Calculated properties

formula; system; method; remark; result
a Si vacancy near the interface of HfO2 on Si(001); 4.6 Å into the Si from interface 2, the lower (001) face of Si against HfO2, at a site bonded to 4 Si; hybrid DFT (HSE06); "one site in one model; the defect moves or rebonds away from this site"; "net spin moment (charge state -1) 1 μB; shortest distance across the vacancy, Si-Si (charge state -1) 2.39 Å; largest Hirshfeld spin of one atom, on Si (charge state -1) 0.41 μB"
Cu_Si–H complex near the Si(001)/SiO₂ interface; d_int = 3.6 Å (in Si, from interface #1); hybrid DFT (HSE06); one site in one model; net spin moment (charge state 0) 0.00 μB
O-site C with added H close to the a-HfO₂/a-InGa₃Zn₂O₈ interface; at a depth of 6.8 Å in amorphous InGa₃Zn₂O₈ from interface 2; hybrid DFT (HSE06); "one site in one model; its depth differs with its charge"; net spin moment (charge state +5) 0.00 μB
an O vacancy near the interface of SiO2 on 4H-SiC(1-100); 4.4 Å into the amorphous SiO2 from interface 1, at a site bonded to 2 Si; hybrid DFT (HSE06); one site in one model; "net spin moment (charge state +1) 1 μB; shortest distance across the vacancy, Si-Si (charge state +1) 5.00 Å; largest Hirshfeld spin of one atom, on Si (charge state +1) 0.66 μB"